| crystal | method | d$_{min}$(adatom–W) at the saddle point of the lowest-energy hopping path [angstrom] | perpendicular height at the transition state for the most favourable hop, referenced to the clean surface's highest atom [angstrom] | Bader charge at the saddle point of the lowest-barrier hop [e] | absolute Hirshfeld spin moment of the adatom at the saddle point of the easiest hop [μB] |
|---|---|---|---|---|---|
| single gold atom on the (110) face of tungsten | r2SCAN+rVV10 | 2.62 | 2.22 | -0.50 | 0.00 |